Computed values

At the r2SCAN+D4 level, C$_4$S$_2$F$_{12}$ (space group P2$_1$/c, no. 14) shows a shear modulus μ of 7 GPa and a tensile modulus of 17 GPa.